DFT results

* Ba2TeS in P4/mmm: r2SCAN meta-GGA computed band gap E<sub>g</sub> 2.14 eV
* monoclinic Ga<sub>2</sub>AlB<sub>3</sub>N<sub>2</sub>P<sub>4</sub> in Cm, biaxial ε<sub>∥</sub> = -0.75%, (001) plane: DFT-LDA (remark: doubtful: the gap is so narrow that the bands may be crossed or inverted) computed band gap E<sub>g</sub> 0.03 eV